Calculated properties

1. Co2ZnSn4 (R-3m): DFT-PBEsol bulk modulus 98 GPa